hydroxylated m-HfO2(001) surface at a bridging OH coverage of 7.6 nm⁻², band of the skeletal bend at Hf bonded to six O (mixed with the Mo-O stretch of O bonded to two Hf and Mo; skeletal bend at Mo bonded to Cl and five O; one mode per cell) at the reacting site before the step O-H* + O-MoO2Cl* → (O)2MoO2* + HCl (earlier: MoO2Cl2 binds at O-H and loses Cl as HCl), A_cell = 1.1 nm²
functional: PBEsol
remark: such values missed their lab check in r2SCAN+rVV10; less sure, as it couples to atoms that were held
band position (harmonic approximation): 616 1/cm

wurtzite GaN in P63mc, Si on Ga's site next to Zn on Ga's site, charge 0, C1 symmetry, local vibrational mode: the 3rd highest of 8, mainly a stretch of N-Si
functional: RPBE at r2SCAN's lattice
remark: may lie within the host's longitudinal optical band
harmonic wavenumber ν̃: 764 1/cm

4H-SiC, O–Be complex (O_i–Be_Si), 4H polytype, charge 0, Cs symmetry, local vibrational mode: the 2nd highest of 2
functional: r²SCAN
remark: may lie within the host's longitudinal optical band
harmonic wavenumber ν̃: 989 1/cm
harmonic vibrational frequency (96-site supercell, single k-point): 997 1/cm

hydroxylated (101) face of α-cristobalite SiO2 with 4.9 OH nm⁻² present as single silanols, band of the bend of OH bonded to Zn (one mode per cell) at the reacting site before the step Zn-O-H* + Hf(NMe2)4 → Zn-O-Hf(NMe2)3* + HNMe2 (earlier: ZnMe2 binds at O-H and loses Me as CH4, then H2O replaces the grafted group's Me with OH, releasing CH4), A_cell = 1.6 nm²
functional: rev-vdW-DF2
remark: such values missed their lab check in r2SCAN+rVV10
band position (harmonic approximation): 790 1/cm